First-principles data

Task: estimate the rev-vdW-DF2//r²SCAN+rVV10 result for WOCl4 on OH/H-terminated Si(100)-(2×1), one of each per dimer, with the OH groups all on one side of the dimer row (0.85 intact molecules per nm²) (remark: not checked against measurements; the gap nearly closes, so it's sensitive to the cell and method).
Answer: electronic adsorption energy ΔE_ads, exothermic negative -1.11 eV

Task: estimate the RPBE-D3//r²SCAN+rVV10 result for MeOH adsorbed on amorphous HfO2 with 6.7 OH per nm² (0.84 intact molecules per nm²) (remark: not checked against measurements; one small patch, and a learned potential made the glass).
Answer: electronic adsorption energy ΔE_ads, exothermic negative -0.86 eV

Q: What does optB88-vdW//rev-vdW-DF2 give for HCl/RuAl(100) (Al-terminated) (remark: the same calculation in rev-vdW-DF2 missed its lab check)?
A: The adsorbate binding energy (negative = attractive) is -0.31 eV.

Q: What does rev-vdW-DF2//r²SCAN+rVV10 give for GaEt3 adsorbed on amorphous Si3N4 with 4.3 NH2 and 4.3 NH per nm² (0.86 intact molecules per nm²) (remark: not checked against measurements; one small patch, and a learned potential made the glass; the surface is metastable, as it has a lower form)?
A: The electronic adsorption energy ΔE_ads, exothermic negative is -1.17 eV.

Task: estimate the rev-vdW-DF2 result for Ir(MeCp)(chd) adsorbed on Ir(111) precovered with 7.4 O per nm² (1.61 nm² cell, chd: 1,3-cyclohexadiene) (remark: this method missed its lab check on clean surfaces; an adsorbed state may be short-lived).
Answer: adsorbate binding energy (negative = attractive) -1.09 eV and shift in adsorption energy vs. the clean surface (positive if weaker) 0.08 eV

Q: What does RPBE-D3//r²SCAN+rVV10 give for 1,3-butadiene adsorbed on α-cristobalite SiO2(101) with 4.9 single silanols per nm² (0.61 intact molecules per nm²) (remark: the same calculation in r2SCAN+rVV10 missed its lab check)?
A: The electronic adsorption energy ΔE_ads, exothermic negative is -0.45 eV.

Task: estimate the r²SCAN+rVV10//rev-vdW-DF2 result for the BH2N(CH3)2/Mo(321) adsorption system (remark: the same calculation in rev-vdW-DF2 missed its lab check).
Answer: adsorbate binding energy (negative = attractive) -2.66 eV and formation energy (gas-phase reference states: BH3, NH3, CH4, H2) -2.18 eV

Q: What does RPBE-D3//r²SCAN+rVV10 give for EtSH adsorbed on bare monoclinic WO3(001) (0.92 intact molecules per nm²) (remark: not checked against measurements)?
A: The electronic adsorption energy ΔE_ads, exothermic negative is -0.93 eV.